PET-OMAD-S (machine-learned potential) predicts that the (110) facet of Zr-Cd compound ZrCd in No. 129 (4.3 Å thin film) has a surface energy of 1.27 J/m².

PBEsol gives the (001) facet of SrGeSe<sub>3</sub> in No. 12 (14.1 Å thin film) a surface energy of 0.20 J/m².

EAM (force field) gives the (0001) facet of Co-Ni-Cu compound CoNi<sub>2</sub>Cu<sub>2</sub> in No. 164 (10.2 Å thin film) a surface energy of 1.42 J/m².

r2SCAN gives the (010) facet of Mg-La-Pt-Al compound MgLa<sub>2</sub>Pt<sub>2</sub>Al<sub>3</sub> in No. 8 (10.8 Å thin film) a surface energy of 1.33 J/m².

LDA predicts that the (100) facet of lithium stannate (Li<sub>2</sub>SnO<sub>3</sub>) in No. 36 (5.0 Å thin film) (remark: doubtful: it includes the strain energy of another functional's geometry) has a surface energy of 0.71 J/m².

HSE06 predicts that the (10-10) facet of MgZn<sub>5</sub>Se<sub>4</sub>Te<sub>2</sub> in No. 157 (18.5 Å thin film) has a surface energy of 0.25 J/m².

PBEsol gives the (001) facet of strontium copper germanide (SrCuGe) in No. 198 (9.7 Å thin film) a surface energy of 0.90 J/m².

optB88-vdW gives the (100) facet of Ir-Ni compound Ir<sub>2</sub>Ni in No. 71 (12.1 Å thin film) (remark: doubtful: it includes the strain energy of another functional's geometry) a surface energy of 3.12 J/m².

HSE06 predicts that the (010) facet of silicon carbide (SiC) in No. 38 (9.4 Å thin film) (remark: doubtful: it includes the strain energy of another functional's geometry) has a surface energy of 2.69 J/m². Experimentally, SiC (hexagonal, P63mc) has a mean surface energy of 3 J/m².

SevenNet-0 (machine-learned potential) predicts that the (100) surface of Pd5Cu2Sb in I4/mmm (8.1 Å film) has a surface energy of 1.14 J/m².

PBEsol predicts that the (110) facet of Ru-Ir compound RuIr in No. 141 (9.4 Å thin film) has a surface energy of 3.42 J/m².

HSE06 gives the (100) facet of Ta-W-Mo compound Ta<sub>6</sub>WMo in No. 139 (9.1 Å thin film) (remark: doubtful: it includes the strain energy of another functional's geometry) a surface energy of 2.75 J/m².

HSE06 predicts that the (100) surface of Cu3In in I4/mmm (5.7 Å film) (remark: doubtful: it includes the strain energy of another functional's geometry) has a surface energy of 1.15 J/m².

r2SCAN gives the (010) facet of Ba<sub>2</sub>HgAsSb in No. 11 (7.1 Å thin film) a surface energy of 0.64 J/m².

HSE06 predicts that the (10-10) facet of Pd-Ni-Au compound Pd<sub>2</sub>NiAu in No. 166 (6.4 Å thin film) (remark: doubtful: it includes the strain energy of another functional's geometry) has a surface energy of 1.48 J/m².

r2SCAN predicts that the (010) facet of Ca-Pd-Sn compound CaPd<sub>2</sub>Sn in No. 59 (10.2 Å thin film) has a surface energy of 1.12 J/m².

HSE06 predicts that the (010) surface of Sc3FeC4 in Immm (6.5 Å film) (remark: doubtful: it includes the strain energy of another functional's geometry) has a surface energy of 2.35 J/m².

HSE06 gives the (10-10) facet of Ba-Rh-Pt-Ga compound BaRhPt<sub>2</sub>Ga<sub>4</sub> in No. 166 (6.1 Å thin film) (remark: doubtful: it includes the strain energy of another functional's geometry) a surface energy of 1.15 J/m².

r2SCAN+SOC predicts that the (100) surface of MoAl4 in I4/m (9.8 Å film) (remark: doubtful: it includes the strain energy of another functional's geometry) has a surface energy of 1.95 J/m².

PET-MAD-S 1.6 (machine-learned potential) predicts that the (100) surface of PdZn3 in I4/mmm (5.7 Å film) has a surface energy of 1.26 J/m².

PET-MAD-S 1.6 (machine-learned potential) gives the (001) facet of Cs<sub>2</sub>MoO<sub>2</sub>S<sub>2</sub> in No. 15 (13.1 Å thin film) a surface energy of 0.14 J/m².

r2SCAN predicts that the (110) facet of Ba-Sn-Bi compound BaSnBi<sub>2</sub> in No. 63 (9.0 Å thin film) has a surface energy of 0.46 J/m².

SOGGA gives the (10-11) facet of Rh-Sn compound Rh<sub>3</sub>Sn<sub>4</sub> in No. 166 (10.5 Å thin film) (remark: doubtful: it includes the strain energy of another functional's geometry) a surface energy of 1.15 J/m².

PBEsol gives the (311) facet of L12 NbRu<sub>3</sub> in No. 221 (3.5 Å thin film) a surface energy of 3.24 J/m².

PET-OMat-S (machine-learned potential) gives the (10-10) surface of Na3Ba3AsSb2 in P-62m (21.6 Å film) a surface energy of 0.49 J/m².

r2SCAN predicts that the (11-20) surface of CaVB4 in P6/mmm (7.6 Å film) has a surface energy of 2.14 J/m².

EAM (force field) predicts that the (100) surface of TaCo5 in Cmmm (3.6 Å film) has a surface energy of 2.21 J/m².

r2SCAN predicts that the (11-20) facet of scandium copper phosphide (ScCu<sub>4</sub>P<sub>2</sub>) in No. 166 (9.8 Å thin film) has a surface energy of 1.23 J/m².

PBEsol predicts that the (100) facet of Co-Ni compound Co<sub>2</sub>Ni in No. 139 (4.9 Å thin film) has a surface energy of 2.81 J/m².

PBEsol predicts that the (001) surface of CuTeSe in P213 (9.4 Å film) has a surface energy of 0.26 J/m².

PET-OMat-S (machine-learned potential) gives the (100) facet of Ca-Mg-Ga-Al compound CaMgGa<sub>2</sub>Al in No. 119 (4.2 Å thin film) a surface energy of 0.77 J/m².

MACE-MPA-0 (machine-learned potential) predicts that the (10-10) facet of magnesium indium phosphide (MgIn<sub>2</sub>P<sub>2</sub>) in No. 194 (6.8 Å thin film) has a surface energy of 0.81 J/m².